DFT results

orthorhombic InRu₃Sc₂ (Cmmm)
functional: rev-vdW-DF2
density of electronic states g(E) within roughly 0.2 eV on either side of the Fermi level: 0.997 states/eV per atom

rhombohedral ordered YTe₀.₅S₀.₅ (R3m)
functional: r²SCAN+SOC
remark: doubtful: the average over energy may be far from the value at the Fermi level itself, and can even change the other way
density of electronic states g(E) within roughly 0.2 eV on either side of the Fermi level: 0.174 states/eV per atom